gaseous Ru(NH2NH)Cp was studied in ωB97X-D3(BJ), where its net dipole moment equals 2.78 D.
Within ωB97X-D3(BJ), gaseous Ni(CH2CHCH2)(NH2NH) is found to have a net dipole moment of 2.89 D.
gaseous MoEt4 was studied in PBE0-D3(BJ), where its permanent electric dipole moment equals 0.00 D, its HOMO energy, E_HOMO equals -5.53 eV, its calculated frontier orbital energy gap equals 4.62 eV, its zero-point correction equals 667.9 kJ/mol, its S°_298 equals 534 J/(mol K) and its ω of the strongest IR band (harmonic) equals 3022 cm^-1.
Within ωB97X-D3(BJ), gaseous Ir(SiH2Cl)CpCl(CO) is found to have a net dipole moment of 5.70 D.